Calculated properties

Compound & System & Method & Remark & Nuclear quadrupole coupling constant C_Q of ¹⁷O [MHz] \\
\hline
a-InGaZnO4 & O atom (bonded to 1 Ga and 3 Zn; 3.19 Å from the defect) at an O vacancy holding one H (charge -1; as H on metal; the missing O was bonded to 3 In and 1 Zn; nearest metals Zn at 1.6 Å, In at 1.9 Å, In at 2.4 Å, In at 2.4 Å and Ga at 3.5 Å) & HSE06 on r2SCAN geometries & such values missed their lab check; a learned potential made the glass; metals trap two of the electrons, and in HSE06 such forms are almost never as stable as charge +1 & -2.93 \\